FeIn3 intermetallic (P42/mnm) was studied in PET-OMat-S (machine-learned potential), where its heat of formation equals 0.0 eV atom⁻¹.

Within PBEsol+DMFT, B19 TiAu ((100) plane strained biaxially by -2%) is found to have a maximum long-time d-shell magnetic moment in the paramagnetic phase of 0.520 μB, a maximum instantaneous local moment of a d shell of 1.730 μB and a QP mass enhancement of 1.556.